trigonal Cd1 Ge1 O6 Te1 (space group P-31m) ((0001) in-plane biaxial strain of -1.5%) was studied in HSE06+D3(BJ), where its density of states within about 0.4 eV of the Fermi level equals 0.409 states/eV per atom.

Within PBEsol, rhombohedral Co3 Pd2 (space group R-3m) (ferromagnetic (11-20) planes stacked antiferromagnetically) is found to have a density of states within about 0.4 eV of the Fermi level of 1.909 states/eV per atom, a largest spin moment on one atom of 1.647 μB and an energy relative to the ferromagnetic start of 264.8 meV per Co atom.

tetragonal Ag1 Cr2 Ni1 (space group P4/mmm) was studied in PBEsol, where its density of states within about 0.4 eV of the Fermi level equals 1.138 states/eV per atom, its largest spin moment on one atom equals 2.168 μB, its magnetocrystalline anisotropy (positive for an easy axis) equals 0.034 meV/atom, its magnetocrystalline anisotropy per volume (positive for an easy axis) equals 0.429 MJ/m³, its orbital moment of the most magnetic element equals -0.011 μB and its shear modulus (Hill average) equals 84.94 GPa.

Within HSE06, MoMnPt4Al2 (space group P4mm) is found to have a density of states within about 0.4 eV of the Fermi level of 0.300 states/eV per atom and a largest spin moment on one atom of 4.277 μB.

Within WC, trigonal C1 Ge3 Sn8 (space group P3m1) is found to have a density of states within about 0.4 eV of the Fermi level of 0.183 states/eV per atom.

orthorhombic Bi2 Sb1 Zr3 (space group Cmcm) was studied in PBEsol, where its density of states within about 0.4 eV of the Fermi level equals 0.612 states/eV per atom, its shear modulus (Hill average) equals 60.29 GPa, its Young's modulus (Hill average) equals 150.3 GPa, its Poisson's ratio (Hill average) equals 0.246, its longitudinal speed of sound in a polycrystal equals 4.361 km/s and its transverse speed of sound in a polycrystal equals 2.531 km/s.

orthorhombic Bi1 Fe2 O8 Sb1 (space group Immm) was studied in LDA, where its density of states within about 0.4 eV of the Fermi level equals 0.427 states/eV per atom and its largest spin moment on one atom equals 3.679 μB.

Within AM05, LTO lanthanum cuprate ([001]–[100] shear strain: +2.25%) is found to have a density of states within about 0.4 eV of the Fermi level of 0.167 states/eV per atom.

Within HSE06, orthorhombic Mn1 Ni1 Sn1 (space group Cmcm) is found to have a density of states within about 0.4 eV of the Fermi level of 0.296 states/eV per atom, a spin polarisation near the Fermi level of -7.40 % and a largest spin moment on one atom of 4.310 μB.

Within r²SCAN, monoclinic Ag3 Ga2 In1 Se6 (space group C2/m) (uniaxially strained by +4.5% along [100]) (remark: doubtful: the cells may differ in a second way, such as a distortion that only some of them made, so their differences needn't come from the stated change) is found to have a density of states within about 0.4 eV of the Fermi level of 0.119 states/eV per atom, an energy relative to the unstrained cell of 1.618 meV/atom and a uniaxial stress, positive in tension of 1.564 GPa.

Ta2WVS8 (space group Imm2) (at 0.5 GPa) was studied in rev-vdW-DF2, where its density of states within about 0.4 eV of the Fermi level equals 0.567 states/eV per atom.

Ti5Ru6 (space group Immm) (+2% biaxial strain in the (100) plane) was studied in v2-sregTM, where its density of states within about 0.4 eV of the Fermi level equals 0.706 states/eV per atom.